First-principles data

HSE06 predicts that the La–Zr complex (LaHf–ZrHf) in baddeleyite-type HfO₂ (charge +1, spin 1, about C1 symmetry, nucleus: Hf with 7 O at 2.00 to 2.30 Å, 3.98 Å from the atom with the most spin) (remark: the isotropic part lacks core polarization) has an isotropic hyperfine coupling constant of ¹⁷⁷Hf of -11.8 MHz and a dipolar ¹⁷⁷Hf hyperfine coupling constant T (A∥ = a_iso + 2T) of 0.59 MHz.